Calculated properties

* Ti$_{2}$Rh$_{2}$CoNi$_{3}$ intermetallic in Fmmm: r2SCAN+rVV10 volume 12.3 Å³/atom
* Ca$_{3}$Bi$_{2}$ intermetallic in P$\bar{3}$m1: HISS (remark: doubtful: it relaxed to a cell whose proportions differ from the given one's by over 8%) volume 36.0 Å³/atom
* Hf$_{3}$S$_{2}$Se$_{2}$Te$_{2}$ in P3m1, -1.5% isotropic strain within the (0001) plane: rVV10 volume 26.0 Å³/atom
* WMoRu4Rh2 in Amm2: r2SCAN volume 14.0 Å³/atom
* Pb2SnZnTe4 in Pm: optB88-vdW volume 37.9 Å³/atom
* TiNi$_{2}$Si$_{2}$ (titanium nickel silicide) in I4/mmm: N12 volume 12.6 Å³/atom
* NbNiSn in F-43m, at 1.5 GPa: HSE12s volume 17.3 Å³/atom
* TaNb$_{2}$VN$_{4}$ (tantalum niobium vanadium nitride) in Pmm2: r2SCAN volume 10.3 Å³/atom